Crystal	Space group	Theory	Remark	Formation energy [eV/atom]
intermetallic MoPtNi₂	I4̄m2	r²SCAN+rVV10	-	-0.2
intermetallic CaCuAl	Pnma	PBEsol	-	-0.3
intermetallic YPtZnAl₂	I4mm	TM	doubtful: it includes the strain energy of another functional's geometry	-0.7
vanadium niobium tantalum carbide V₂Nb₃Ta₂C₇	R3m	SevenNet-0 (machine-learned potential)	-	-0.5
Al₃Ga₅N₇P	P3m1	r2SCAN	-	-0.8
SrAg2In5	Immm	PET-MAD-S 1.6 (machine-learned potential)	-	-0.3
TaNbCl6Br2	C2	OFR2	doubtful: it includes the strain energy of another functional's geometry	-1.4
intermetallic Mo₃Ru₅	P6̄m2	r2SCAN	-	0.1